Computed values

At the HISS level, a Si dangling bond (backed by two Si and one Ge, a centre of the Pb family) near the interface of SiO$_2$ on strained Si$_{0.5}$Ge$_{0.5}$(001), lattice-matched in-plane to Si (0.9 Å into the Si0.5Ge0.5 from interface 1, total charge 0, reaction: Si• + HF → Si-F + H) (remark: one path at one site in one model; the released atom ends up bonded, not free; an end point may not be fully relaxed; more than one step, with one saddle converged; not checked against measurements) shows an energy of the transition state relative to the neutral dangling bond alone and HF in the gas of 1.36 eV. According to DFT (r2SCAN), a Ga dangling bond (backed by two Sb and one O) near the interface of Al2O3 on Ga-terminated GaSb(001) (0.2 Å into the GaSb from interface 1, the upper cation-terminated (001) face of GaSb against Al2O3, total charge 0, reaction: Ga• + HF → Ga-F + H) (remark: one path at one site in one model; the released atom ends up bonded, not free; an end point may not be fully relaxed; a higher saddle may be missing; more than one step, with one saddle converged; not checked against measurements) has an energy of the transition state relative to the neutral dangling bond alone and HF in the gas of 0.55 eV.